Calculations on Ag₅AuSe₃ (space group P1̄) with r2SCAN meta-GGA yield a mean atoms-in-molecules (AIM) basin volume for Ag of 20.0 Å^3, a mean atoms-in-molecules (AIM) basin volume for Au of 23.6 Å^3 and a mean atoms-in-molecules (AIM) basin volume for Se of 23.8 Å^3.
With r2SCAN meta-GGA, we obtain for BaCaCuS₃ (space group C2/m) a product of resistivity and electron mean free path along the least favourable axis of 658 ×10⁻¹⁶ Ω m².